crystal  method  remark  D_0 [eV]
RuCl2(OH) → RuCl(OH) + Cl (gas phase)  r²SCAN-D4//ωB97X-D3(BJ)  not checked against measurements; a ground state's spin is unsure  3.02
gas-phase dissociation Te(SiMe3)2 → Te(SiMe3) + SiMe3  r²SCAN-D4//ωB97X-D3(BJ)  not checked against measurements  2.79